Computed values

## gaseous SbMe2(NHtBu)⁺, doublet, cation of: (tert-butylamido)dimethylantimony
ωB97X-D3(BJ) results
zero-point vibrational energy: 5.779 eV

## gaseous ScH(iPr)2⁺, doublet, cation of: hydridodiisopropylscandium
ωB97X-D3(BJ) results
zero-point vibrational energy: 5.119 eV

## gaseous In(NH2)(NHtBu)2⁻, doublet, anion of: amidobis(tert-butylamido)indium
ωB97X-D3(BJ) results
zero-point vibrational energy: 8.145 eV

## gaseous NbF5(py), name: pentafluoro(pyridine)niobium
ωB97X-D3(BJ) results
zero-point vibrational energy: 2.823 eV

## gaseous MgCp(tBu)⁺, doublet, cation of: (tert-butyl)(cyclopentadienyl)magnesium
ωB97X-D3(BJ) results
zero-point vibrational energy: 5.542 eV

## gaseous ScCl2(NiPr2), name: dichloro(diisopropylamido)scandium
ωB97X-D3(BJ) results
zero-point vibrational energy: 5.376 eV

## gaseous SeMe(OSiMe3)⁺, doublet, cation of: methyl(trimethylsiloxo)selenium
ωB97X-D3(BJ) results
zero-point vibrational energy: 4.179 eV

## gaseous W(CO)5(SMe2), name: pentacarbonyl(dimethyl sulfide)tungsten
ωB97X-D3(BJ) results
zero-point vibrational energy: 3.273 eV

## gaseous Cr(C6H6), name: (benzene)chromium
ωB97X-D3(BJ) results
zero-point vibrational energy: 2.784 eV

## gaseous NbF5(OMe2), name: (dimethyl ether)pentafluoroniobium
ωB97X-D3(BJ) results
zero-point vibrational energy: 2.572 eV

## gaseous SbMe2(NiPr2)⁺, doublet, cation of: (diisopropylamido)dimethylantimony
ωB97X-D3(BJ) results
remark: the ion is at best metastable
zero-point vibrational energy: 7.327 eV

## gaseous P(SMe)3, name: tris(methanethiolato)phosphine
ωB97X-D3(BJ) results
zero-point vibrational energy: 3.275 eV

## gaseous Ti(NHtBu)(OMe)3⁺, doublet, cation of: (tert-butylamido)trimethoxotitanium
ωB97X-D3(BJ) results
zero-point vibrational energy: 7.202 eV

## gaseous SbMe2Ph, name: dimethyl(phenyl)antimony
ωB97X-D3(BJ) results
zero-point vibrational energy: 4.478 eV

## gaseous WO2(OtBu)2⁻, doublet, anion of: bis(tert-butoxo)dioxotungsten
ωB97X-D3(BJ) results
zero-point vibrational energy: 7.002 eV

## gaseous Mg(OH)(Me-amd)⁺, doublet, cation of: (N,N'-dimethylacetamidinato)(hydroxo)magnesium
ωB97X-D3(BJ) results
zero-point vibrational energy: 3.903 eV